Computed values

CaHfN$_2$ (#122) was studied in r2SCAN meta-GGA, where its energy of formation equals -1.6 eV per atom.

Within DFT-LDA, Al$_2$Ga$_2$InP$_5$ (#44) is found to have an energy of formation of -0.4 eV per atom.

Within HSE06 hybrid DFT, B2 NiAl (Pm-3m) (remark: doubtful: it includes the strain energy of another functional's geometry) is found to have an energy of formation of -0.7 eV per atom. Experimentally, it has a formation enthalpy of -117 kJ/mol.

AlCu$_2$Pt (#216) was studied in SevenNet-0 (machine-learned potential), where its energy of formation equals -0.5 eV per atom.